Ca2CoC2N2 in Ibam, Ga substituting for Co, 1 in 4 | PBEsol | mean density of states in a window of roughly ±0.4 eV centred on EF 0.236 states/eV per atom